Computed values

Crystal	Space group	Theory	States at Fermi level with spin-orbit coupling [per eV per atom]
hexagonal Bi2Ta3S6	P6_3/mcm, #193	r2SCAN meta-GGA	0.32